| compound | space group | theory | formation energy [eV/atom] |
|---|---|---|---|
| Sc2Zn2O5 | #164 | HSE06 hybrid DFT | -2.6 |
| CaIrGa6 | P4/mmm | SevenNet-0 (machine-learned potential) | -0.4 |
| ordered Zn0.5Cd0.5O2 | #14 | HSE06 hybrid DFT | -0.7 |
| NiCuAl3 | R3m | r2SCAN meta-GGA | -0.2 |